DFT results

trigonal AgBa₂Li₂AsTe₂ in P3m1 | r2SCAN+rVV10 | cell volume per atom 29 Å3/atom